Calculated properties

crystal & symmetry & system & functional & remark & defect formation energy [eV] \\
\hline
TiRh4Al5 & P4/mmm & neutral Al vacancy (site 3 of 3), 40-atom cell, from the pure elements & r²SCAN & - & 2.87 \\
SnPt₃Se₈ & C2/m & neutral Pt self-interstitial, 24-atom supercell, elemental reference states & r²SCAN+SOC & doubtful: it includes the strain energy of another functional's geometry & 1.40 \\
Sr₂MgS₃ & P3̄m1 & neutral Li interstitial, 24-atom supercell, elemental reference states & WC & doubtful: it includes the strain energy of another functional's geometry & 1.39 \\
LaInF₆ & Fm3̄m & neutral La antisite on the In site, 32-atom supercell, elemental reference states & PET-OMat-S (machine-learned potential) & - & -5.25 \\